When the (110) facet of Ru₂PtNiAl₄ [No. 123] (10.6 Å film) is calculated with rev-vdW-DF2, the work function is 5.07 eV.